Simulation summary

trigonal Pt2SnTe6 [P-3m1], -2.4% [0001] uniaxial strain | PBE+D3(BJ) | average DOS within approximately ±0.2 eV of the Fermi level: 0.443 states/eV per atom | E_strained − E_unstrained: 2.369 meV atom⁻¹ | axial stress under uniaxial loading (tensile positive): -1.360 GPa
hexagonal BSb (boron antimonide) [P-6m2] | rev-vdW-DF2 | volumetric mass density: 4.775 g/cc | mean nearest-neighbour distance: 2.151 angstrom | a: 3.726 angstrom | average distance from the Sb site to its 3 nearest neighbors: 2.151 angstrom
NbAl2 [I4/mmm], at 3 GPa | PET-OMAD-S (machine-learned potential) (remark: without LO-TO splitting) | maximum zone-center phonon frequency (no LO-TO splitting): 329 1/cm
monoclinic ordered PdGe0.25Si0.75 [Pm], (010) in-plane biaxial strain of -3%, no out-of-plane cell relaxation | DFT (r2SCAN) | average DOS within approximately ±0.2 eV of the Fermi level: 0.209 states/eV per atom | E_strained − E_unstrained: 33.01 meV atom⁻¹ | average in-plane stress (tensile positive): -12.45 GPa
orthorhombic BaCu2SnSe4 (CBTSe) [Ama2], -3% isotropic strain within the (001) plane | DFT (PBE) | E_strained − E_unstrained: 12.09 meV atom⁻¹ | average in-plane stress (tensile positive): -2.372 GPa
trigonal AuClPSb [P3m1] | PBE+D3(BJ) | volumetric mass density: 6.683 g/cc | mean nearest-neighbour distance: 2.461 angstrom | a: 3.579 angstrom | cell parameter along the c axis: 17.25 angstrom | average distance from the P site to its 4 nearest neighbors: 2.456 angstrom
AuCu2 [I4/mmm] | DFT (PBEsol) | a: 3.045 angstrom | cell parameter along the c axis: 8.588 angstrom | volumetric mass density: 13.51 g/cc | mean nearest-neighbour distance: 2.536 angstrom
SnSe [Cmcm] | DFT (r2SCAN) | electron effective mass m*: 0.22 m_0
trigonal AlAsIn2P2 [P3m1] | DFT (PBE) | volumetric mass density: 4.284 g/cc | mean nearest-neighbour distance: 2.499 angstrom | a: 4.153 angstrom | cell parameter along the c axis: 10.21 angstrom | average distance from the As site to its 4 nearest neighbors: 2.619 angstrom
Rb2S [Pnma] | SevenNet-l3i5+D3(BJ) (machine-learned potential) | formation enthalpy: -1.13 eV atom⁻¹ [observed: Rb2S (Fm-3m): formation enthalpy -348.3 kJ/mol (298 K)]
rhombohedral ordered In0.4Ga0.2Al0.4Sb [R3m], -0.5% [1-100] uniaxial strain | PBE+D3 | E_strained − E_unstrained: 0.015 meV atom⁻¹ | axial stress under uniaxial loading (tensile positive): -0.296 GPa
MnFePtNi [Pmmm], +1.5% biaxial strain in the (001) plane | SCAN | net spin moment: 2.04 μB per atom
trigonal ordered Mg2Sn0.5Si0.5O4 [P3m1], +1.5% [0001] uniaxial strain | rigid-ion Morse (force field) | average volume per atom: 11.7 Å³ per atom
TiTaN2 [R-3m] | DFT (PBE) | average DOS within approximately ±0.2 eV of the Fermi level: 0.434 states/eV per atom | avg. Fermi velocity v_F: 7.901 10⁵ m/s
orthorhombic O4SnTe [Cmmm], at 15 GPa | DFT (PBEsol) | a: 6.745 angstrom | b: 6.760 angstrom | cell parameter along the c axis: 3.259 angstrom | volumetric mass density: 6.934 g/cc | mean nearest-neighbour distance: 2.042 angstrom | shortest center-to-vertex distance in the Te coordination polyhedron: 2.108 angstrom
FeCoNi [Imm2], +3% biaxial strain in the (001) plane, other dimensions held | DFT (PBE) | mean nearest-neighbour distance: 2.514 angstrom | shortest center-to-vertex distance in the Fe coordination polyhedron: 2.512 angstrom | maximum first-shell Fe–neighbour separation r_max: 2.578 angstrom